Compound	Space group	System	Theory	Remark	Result	lab value
Zn2SiS4	I-42m, No. 121	temperature: 300	Boltzmann equation in PET-MAD, on a structure that the potential relaxed and DFT didn't	-	orientationally averaged κph at room temperature from the BTE with MLIP force constants 12.65 W m-1 K-1; maximum directional lattice thermal conductivity κ_lat at room temperature (BTE with MLIP force constants) 15.54 W m-1 K-1; lattice thermal conductivity along the least conductive direction at room temperature (BTE, machine-learned potential) 11.21 W m-1 K-1; ratio of maximum to minimum directional lattice thermal conductivity at room temperature from the Boltzmann transport equation with a machine learning interatomic potential 1.39; MLIP-BTE average κ_lat at room temperature with no isotope scattering 13.18 W m-1 K-1; average phonon linewidth-to-frequency ratio at room temperature from the Boltzmann transport equation with a machine-learned interatomic potential 1.55 %	-
NaGdTi2O6	Pmn21, No. 31	-	r2SCAN meta-GGA	-	volume per atom 11 Å3/atom	-
corundum-type Ti2O3	R-3c	(11-20) surface	r2SCAN meta-GGA	-	electron work function 3.7 eV	Ti2O3 (R-3c): work function = 3.9 eV (single crystal, (10-12) face, UHV cleaved)
Ca3Ga4O9	Cmm2	-	r2SCAN meta-GGA	-	electronic part of the relative permittivity (εel) 3.29	-
Ba5Pd2Au5	C2/m, No. 12	-	r2SCAN meta-GGA	-	volume per atom 30 Å3/atom	-
Cr2B3	Cmcm, No. 63	-	DFT-LDA	-	density ρ 6.07 g/cc; decomposition energy ΔEd (compound minus competing phases) 30 meV atom⁻¹; D(EF) 0.63 per eV per atom	density = 5.6 g/cm³ (theoretical density)
spiroffite (Mn2Te3O8)	-	(001) surface plane	r²SCAN+U	-	surface formation energy 0.4 J/m^2	-
LN-type ZnSnO3	-	-	a fit to the RPA's screening (on r²SCAN's bands)	-	inverse range of the dielectric screening 1.46 Å⁻¹	-
HfBi	Cmcm, No. 63	-	vdW-DF-cx	-	heat of formation -0.2 eV per atom	-
spinel Mg2GeO4	-	-	Boltzmann equation in r²SCAN	-	r2SCAN BTE coherent share of κ_lat at room temperature 2.00 %; ratio of κL in the most conductive direction to that in the least conductive at room temperature (Boltzmann transport, r²SCAN) 1.00; smallest principal value of the lattice thermal conductivity tensor at room temperature from the Boltzmann transport equation with r²SCAN 34.30 W m-1 K-1; mean ratio of phonon line width to phonon frequency at room temperature (DFT-BTE, r2SCAN) 0.75 %; Tr(κL)/3 at room temperature from DFT (r2SCAN) and the Boltzmann transport equation 34.30 W m-1 K-1; mean phonon thermal conductivity κph at room temperature and 20 nm grain size calculated with the r2SCAN functional 9.18 W m-1 K-1	-
NbSn2	P6222, No. 180	-	r2SCAN meta-GGA	-	heat of formation -0.1 eV per atom	-
CaV2(PO4)2F2	C2, No. 5	temperature: 300	Boltzmann equation in the hybrid HSE06	without scattering by spins	mean phonon thermal conductivity at room temperature from Boltzmann transport with the HSE06 hybrid functional 1.50 W m-1 K-1; phonon thermal conductivity κph in the direction where it is lowest, from the Boltzmann equation with HSE06 at room temperature 1.37 W m-1 K-1; lattice thermal conductivity anisotropy ratio κ_max/κ_min at room temperature (BTE, HSE06) 1.17	-
layered perovskite Ca3Ti2O7	-	compare: mixture	DFT-LDA	-	volume V calculated within the local density approximation (LDA) 11.38 Å3/atom; LDA formation energy -3.498 eV per atom	formation enthalpy = -3950.5 kJ/mol (298 K)
Ho4S3	R-3m, No. 166	(01-15) surface plane	r2SCAN meta-GGA	-	electron work function 2.7 eV	-
RbClO4	Pnma, No. 62	-	DD-RSH-CAM with spin-orbit coupling	-	computed band gap 11.6 eV	-
FeCo6	C2/m, No. 12	-	r²SCAN, from the Fermi surface	-	average plasma frequency ωp 7.46 eV	-
Y4Ni3Zn	Pmm2, No. 25	-	r2SCAN meta-GGA	-	density ρ 5.96 g/cc; decomposition energy ΔEd (compound minus competing phases) 16 meV atom⁻¹; E_coh 4.35 eV per atom; D(EF) 0.68 per eV per atom	-
NaCl-type BaTe	-	-	strained cells' levels (r²SCAN, without spin-orbit coupling)	-	valence-band deformation potential 1.8 eV	-
Y3TaO7	C2221	-	r2SCAN meta-GGA	-	dh 0.0 pC/N; max. piezoelectric shear coefficient d_shear 3.5 pC/N; maximum thickness-shear electromechanical coupling coefficient k² 0.2 %	-
GdCrO3	Pnma, No. 62	-	r²SCAN with the gap of HSE06, with independent particles	-	extinction coefficient k of the film at 193 nm 0.42; n (film, λ = 193 nm) 2.63	-
Gd2Ni2Cl	P63/mmc, No. 194	-	r²SCAN+rVV10	-	maximum atomic magnetic moment μ_max 7.15 μ_B; saturation magnetization 0.00 T; magnitude of the spin polarisation P at the Fermi energy 0.00 %; energy of the lowest non-ferromagnetic order relative to the ferromagnetic state -7 meV per magnetic atom	-
Sc3ZrO	P4/mmm, No. 123	-	r2SCAN meta-GGA	-	maximum atomic magnetic moment μ_max 1.02 μ_B; saturation magnetization 0.00 T; magnitude of the spin polarisation P at the Fermi energy 0.00 %; energy of the lowest non-ferromagnetic order relative to the ferromagnetic state -35 meV per magnetic atom	-
Mg3ZnTe4	I-42m, No. 121	temperature: 900, bands: hse06, carriers: holes, doping: 19	AMSET without the carriers' screening of phonons (r²SCAN's bands fitted to HSE06's, with spin-orbit coupling)	-	AMSET-calculated hole mobility μh at 900 K 7 cm²/Vs; AMSET hole mobility along the second-best axis at 900 K 7 cm²/Vs; relative contribution of polar optical phonons to hole scattering in the pure crystal at 900 K 92 %; Fröhlich scattering rate for holes in the pristine material at 900 K 259.6 per ps; AMSET-calculated mobility at 900 K for a hole concentration of 10¹⁹ cm⁻³ 6 cm²/Vs; hole conductivity σp from AMSET (10¹⁹ holes/cm³, 900 K) 10 S/cm	-
PdGa	P213, No. 198	-	r2SCAN meta-GGA	-	r2SCAN resistivity of a square wire of width 8 nm at room temperature, including any spin-orbit correction 34.1 μΩ-cm; Drude scattering time τ at room temperature 15.3 fs; phonon-limited resistivity at 77 K from the Ziman formula (r2SCAN, including any spin-orbit correction) 2.58 μΩ-cm; unscreened plasma frequency ωp from the r²SCAN functional 4.69 eV; r2SCAN phonon-limited temperature coefficient of resistivity α at room temperature with any correction for spin-orbit coupling 0.354 % per K; r2SCAN electrical resistivity anisotropy ratio (max/min, including any SOC correction) 1.00	-